DFT results

1. SrHfP2 (space group R3m), neutral Li interstitial defect (Li_i), simulation box of 28 atoms: r²SCAN mean density of states in a window of roughly ±0.4 eV centred on EF 0.178 states/eV per atom
2. Y2Au3Zn4Al (space group C222), Cd atom occupying an Au lattice site (Cd_Au) (8-fold site), site fraction 1/9: HISS mean density of states in a window of roughly ±0.4 eV centred on EF 0.372 states/eV per atom
3. CrPt6Sb (space group P4/mmm): GGA-PBEsol mean density of states in a window of roughly ±0.4 eV centred on EF 0.946 states/eV per atom, degree of spin polarisation around EF 47.48 %, maximum site-projected spin moment 2.955 μ_B
4. Y6In2O (space group Fm-3m), neutral vacant Y site (Va_Y), simulation box of 36 atoms: GGA-PBEsol mean density of states in a window of roughly ±0.4 eV centred on EF 0.842 states/eV per atom
5. Ca8PdAu5 (space group I-4), neutral Ca interstitial (Ca_i), simulation box of 28 atoms: LDA mean density of states in a window of roughly ±0.4 eV centred on EF 0.577 states/eV per atom
6. ZrAuCu (space group P-6m2): HSE12s mean density of states in a window of roughly ±0.4 eV centred on EF 0.531 states/eV per atom
7. Zr3Se2 (space group I4/mmm), C atom occupying a Se lattice site (C_Se), 6.25% C doping: r2SCAN+SOC mean density of states in a window of roughly ±0.4 eV centred on EF 0.480 states/eV per atom
8. Fe2Ni7 (space group P-31m), Mn atom occupying a Ni lattice site (Mn_Ni) (next to 6 Fe and 6 Ni), site fraction 1/21: GGA-PBEsol mean density of states in a window of roughly ±0.4 eV centred on EF 1.219 states/eV per atom, degree of spin polarisation around EF -38.38 %, net magnetic moment of the simulation cell (spin only) 29.9 μ_B, maximum site-projected spin moment 2.475 μ_B